Calculated properties

evGW0 from r²SCAN predicts that CaMg₂As₂ (space group No. 164) has a least direct gap by evGW0 of 2.97 eV.